According to SOGGA11, Pd2B (space group I4/mcm) has a N(E) within ~0.4 eV of E$_{F}$ of 0.395 states/eV per atom.

According to OFR2, Th$_{2}$CuAgP$_{2}$O$_{2}$ (space group P$\bar{4}$m2) has a N(E) within ~0.4 eV of E$_{F}$ of 0.038 states/eV per atom.

At the LAK level, NbMoAs2 (space group Imm2) (1 + 1 superlattice) shows a N(E) within ~0.4 eV of E$_{F}$ of 0.421 states/eV per atom.

At the AM05 level, Ir$_{3}$Co (space group I4/mmm) shows a N(E) within ~0.4 eV of E$_{F}$ of 1.187 states/eV per atom, a spin polarization ratio near the Fermi energy of -2.49 % and a largest atomic spin magnetic moment of 1.012 μ_B.

At the SCAN level, Sr4GeSi3 (space group Pmm2) shows a N(E) within ~0.4 eV of E$_{F}$ of 0.344 states/eV per atom.

According to DFT-r2SCAN, Mn$_{2}$Ir$_{5}$Rh$_{5}$ (space group Pmmm) (1 + 1 superlattice) has a N(E) within ~0.4 eV of E$_{F}$ of 0.951 states/eV per atom, a spin polarization ratio near the Fermi energy of 26.51 % and a largest atomic spin magnetic moment of 3.463 μ_B.

According to rSCAN, TaMo3 (space group P4/mmm) has a N(E) within ~0.4 eV of E$_{F}$ of 0.480 states/eV per atom.

At the DFT (LDA) level, Mg$_{4}$ZnSiAl$_{4}$ (space group Pmma) (2 + 2 superlattice) shows a N(E) within ~0.4 eV of E$_{F}$ of 0.374 states/eV per atom.

According to DFT-PBEsol, Fe$_{6}$AlGa (space group Pmmn) (2 + 2 superlattice) has a N(E) within ~0.4 eV of E$_{F}$ of 1.015 states/eV per atom, a spin polarization ratio near the Fermi energy of -21.14 % and a largest atomic spin magnetic moment of 2.390 μ_B.

According to DFT-HSE06, B2 PdAl has a N(E) within ~0.4 eV of E$_{F}$ of 0.259 states/eV per atom, a G$_{VRH}$ of 58.17 GPa, a VRH-averaged elastic modulus E of 156.4 GPa, an elastic stiffness constant C$_{11}$ of 209.9 GPa, an elastic stiffness constant C$_{12}$ of 145.6 GPa and an elastic stiffness constant C$_{44}$ of 86.50 GPa.

At the DFT-PBEsol level, ScInSe$_{2}$ (space group R3m) shows a N(E) within ~0.4 eV of E$_{F}$ of 0.148 states/eV per atom.

At the DFT-PBEsol level, TiAu$_{2}$ (space group I4/mmm) shows a N(E) within ~0.4 eV of E$_{F}$ of 0.694 states/eV per atom, a spin polarization ratio near the Fermi energy of 20.22 % and a largest atomic spin magnetic moment of 0.206 μ_B.

According to DFT-PBEsol, RuO2 (space group Pa-3) has a N(E) within ~0.4 eV of E$_{F}$ of 0.532 states/eV per atom.

At the SCAN level, Y$_{4}$CdPdAg$_{2}$ (space group P4/nmm) (2 + 2 superlattice) shows a N(E) within ~0.4 eV of E$_{F}$ of 0.615 states/eV per atom.

According to SCAN, HfTaMn$_{2}$ (space group P4/mmm) has a N(E) within ~0.4 eV of E$_{F}$ of 0.672 states/eV per atom, a spin polarization ratio near the Fermi energy of -46.56 % and a largest atomic spin magnetic moment of 0.376 μ_B.

At the DFT-HSE06 level, CaAu$_{3}$Ga (space group I4mm) shows a N(E) within ~0.4 eV of E$_{F}$ of 0.319 states/eV per atom.

At the DFT-r2SCAN level, PdGa (space group Pm$\bar{3}$m) shows a N(E) within ~0.4 eV of E$_{F}$ of 0.339 states/eV per atom, a G$_{VRH}$ of 29.13 GPa, a VRH-averaged elastic modulus E of 82.19 GPa, an elastic stiffness constant C$_{11}$ of 174.2 GPa, an elastic stiffness constant C$_{12}$ of 143.4 GPa and an elastic stiffness constant C$_{44}$ of 44.53 GPa.

According to OFR2, MgTaPtAu (space group P4mm) (3 + 3 superlattice) has a N(E) within ~0.4 eV of E$_{F}$ of 0.468 states/eV per atom.

At the r2SCAN-L level, Sn$_{4}$S$_{2}$Se$_{5}$Te (space group P3m1) shows a N(E) within ~0.4 eV of E$_{F}$ of 0.148 states/eV per atom.

According to DFT-PBEsol, NbPd$_{2}$Al (space group P6$_{3}$/mmc) has a N(E) within ~0.4 eV of E$_{F}$ of 0.598 states/eV per atom.

At the DFT-r2SCAN level, Co$_{2}$Al$_{2}$Ga (space group P$\bar{3}$m1) shows a N(E) within ~0.4 eV of E$_{F}$ of 0.715 states/eV per atom.

According to DFT-PBEsol, TaCo$_{4}$Cu (space group F$\bar{4}$3m) has a N(E) within ~0.4 eV of E$_{F}$ of 1.250 states/eV per atom, a spin polarization ratio near the Fermi energy of -44.31 % and a largest atomic spin magnetic moment of 0.743 μ_B.

According to vdW-DF-cx, Hf6GeBi2 (space group P-6) has a N(E) within ~0.4 eV of E$_{F}$ of 0.684 states/eV per atom.

According to DFT-r2SCAN, MgCdTe$_{2}$ (space group Pmmn) (4 + 4 superlattice) has a N(E) within ~0.4 eV of E$_{F}$ of 0.307 states/eV per atom.